Calculated properties

At the optB86b-vdW level, a substitutional zirconium impurity at the scandium site (ZrSc) (site 1 of 2) in rhombohedral Sc2MgGeO6 in #146 (1 out of 14) (remark: doubtful: it includes the strain energy of another functional's geometry) shows a substitution energy E_sub of 2.27 eV.

According to r2SCAN meta-GGA, a neutral boron antisite on the nickel site (BNi) in cubic Ni6BSn2 in #225 (supercell of 36 atoms) has an electronic density of states near the Fermi level (within about 0.4 eV) of 0.549 states/eV per atom.

At the SevenNet-0 (machine-learned potential) level, a substitutional mercury impurity at the aluminum site (HgAl) (site 6 of 6) in trigonal Al6Cu3Co in #156 (1 out of 18) shows a substitution energy E_sub of 0.90 eV.

According to MS0, Ca substituting for Sc in Sc2CdSe4 in I41/amd (1 in 8) (remark: doubtful: it includes the strain energy of another functional's geometry) has a substitution energy E_sub of 1.55 eV.